Computed values

Q: What does TASK on r2SCAN+rVV10 geometries give for a ferroelectric Pca2_1 Hf0.5Zr0.5O2(001) film sandwiched between Pd(111) electrodes under short-circuit conditions (monodomain ordered-alloy ferroelectric 8 cation layers thick, fcc Pd constrained to its in-plane lattice, abrupt interfaces, polarization with respect to Fm-3m fluorite) (remark: not checked against measurements; the electrode is strained by up to 5.4%)?
A: The out-of-plane electric field in the film (negative if it opposes the polarization) is 4.0 MV/cm.

Q: What does r2SCAN+rVV10 give for a shorted capacitor of polar (Pca21) ZrO2 (001) between Ti-ended TiN(111) electrodes (8 cation planes thick, rock-salt TiN strained to fit the film, abrupt single-domain model, polarization counted from cubic fluorite, with 1/2 O removed and 1/2 N added for each outermost cation at its top interface, polarized toward the top interface) (remark: not checked against measurements; a band edge is near the Fermi level in r2SCAN+rVV10, so carriers may spill into the film)?
A: The out-of-plane electric field in the film (negative if it opposes the polarization) is -3.7 MV/cm.

Task: estimate the PBEsol on r2SCAN+rVV10 geometries result for a KNbO3(001) thin-film capacitor (polar tetragonal P4mm phase) with TiN(001) electrodes at zero bias (short circuit) (16 cation planes thick, ending in NbO2 below and KO above, rock-salt TiN strained to fit the film, started as one domain, polarized toward the top interface, polarity named as it started) (remark: not checked against measurements; the electrode is strained by up to 6.0%; the film split into two opposed domains, so its polarization and field are only means; carriers spilled into the film in r2SCAN+rVV10, so barriers and fields reflect a pinned band edge, not the interface; rough, as the potential in the film isn't linear).
Answer: out-of-plane electric field in the film (negative if it opposes the polarization) -1.0 MV/cm

Q: What does r2SCAN+rVV10 give for a ferroelectric Pca2_1 Hf0.5Zr0.5O2(001) film sandwiched between Re(0001) electrodes under short-circuit conditions (film thickness 8 cation planes, ordered cation arrangement, misfit strain taken up by hcp Re, sharp interfaces, no domain walls, P measured from cubic fluorite) (remark: not checked against measurements; the electrode is strained by up to 5.5%)?
A: The out-of-plane electric field in the film (negative if it opposes the polarization) is 5.2 MV/cm.

Q: What does PBEsol on r2SCAN+rVV10 geometries give for a shorted capacitor of polar (Pca21) Hf0.5Zr0.5O2 (111) between Ir(111) electrodes (6 cation planes thick, ordered alloy, fcc Ir strained to fit the film, abrupt single-domain model, polarization counted from cubic fluorite, with 1/2 O removed and 1/2 F added for each outermost cation at its top interface, polarized away from the top interface) (remark: not checked against measurements)?
A: The out-of-plane electric field in the film (negative if it opposes the polarization) is 2.7 MV/cm.

Q: What does PBEsol on r2SCAN+rVV10 geometries give for a shorted capacitor of polar (Pca21) ZrO2 (001) between W(110) electrodes (8 cation planes thick, bcc W strained to fit the film, abrupt single-domain model, polarization counted from cubic fluorite, with 1/2 O added and 1/2 H added for each outermost cation at its top interface, polarized toward the top interface) (remark: not checked against measurements)?
A: The out-of-plane electric field in the film (negative if it opposes the polarization) is -1.0 MV/cm.

Q: What does RPBE on r2SCAN+rVV10 geometries give for (0001)-oriented wurtzite-type Al0.67Sc0.33N between Ru(0001) electrodes at zero bias (8 cation planes thick, ordered alloy with zigzag chains of the rarer cation, hcp Ru strained to fit the film, abrupt single-domain model, with 1 N added for each outermost cation at its top interface, polarized toward the top interface) (remark: not checked against measurements)?
A: The out-of-plane electric field in the film (negative if it opposes the polarization) is 2.3 MV/cm.

Q: What does LDA on r2SCAN+rVV10 geometries give for a short-circuited TiN(111)/Hf0.5Zr0.5O2(001)/TiN(111) capacitor with a polar Pca2_1 film and Ti-terminated electrodes (8 cation planes thick, ordered alloy, rock-salt TiN strained to the film, abrupt single-domain model, polarization relative to cubic fluorite, Mo in place of the metal of the electrode's first plane at the top interface, polarized toward the top interface) (remark: not checked against measurements)?
A: The out-of-plane electric field in the film (negative if it opposes the polarization) is 5.0 MV/cm.

Task: estimate the r2SCAN+rVV10 result for a ferroelectric Pca2_1 Hf0.5Zr0.5O2(001) film sandwiched between W(110) electrodes under short-circuit conditions (single-domain ordered alloy film of 8 cation planes, atomically sharp contacts to bcc tungsten strained to match it, P with respect to cubic fluorite, 1/2 additional hydrogen per outermost cation at the upper contact, polarized toward that contact) (remark: not checked against measurements).
Answer: out-of-plane electric field in the film (negative if it opposes the polarization) 1.8 MV/cm

Task: estimate the PBEsol in Quantum ESPRESSO on r2SCAN+rVV10 geometries result for a short-circuited WN(0001)/ZrO2(001)/WN(0001) capacitor with a polar Pca2_1 film and W-terminated electrodes (8 cation monolayers, single-domain state, abrupt contacts to NiAs-type WN strained onto the film, P defined relative to centrosymmetric cubic fluorite) (remark: not checked against measurements; the electrode is strained by up to 6.8%).
Answer: out-of-plane electric field in the film (negative if it opposes the polarization) 1.2 MV/cm

Task: estimate the r2SCAN+rVV10 result for a short-circuited CoSi2(001)/Hf0.5Zr0.5O2(001)/CoSi2(001) capacitor with a ferroelectric Pca2_1 film and Si-terminated electrodes (8 cation planes thick, ordered alloy, fluorite-type CoSi2 strained to fit the film, abrupt single-domain model, polarization counted from cubic fluorite, with 1/2 F added for each outermost cation at its top interface, polarized toward the top interface) (remark: not checked against measurements; the electrode is strained by up to 5.1%).
Answer: out-of-plane electric field in the film (negative if it opposes the polarization) -0.1 MV/cm